Task: estimate the DFT (r2SCAN) result for ZrTi2Re8Al in P3m1.
Answer: average volume per atom 16.3 Å^3/atom

Q: What does HSE12 give for the (001) surface of rock-salt YSb in Fm-3m (12.2 Å film)?
A: The theoretical band gap is 0.00 eV.

Q: What does DFT (r2SCAN) give for La₂O₆ScY in R3, no. 146 (remark: doubtful)?
A: The me* is 1.68 m₀.

Q: What does DFT (LDA) give for an atomically thin sheet of Pb₅Se₆Sn in Amm2, no. 38 (1L)?
A: The theoretical band gap is 1.18 eV.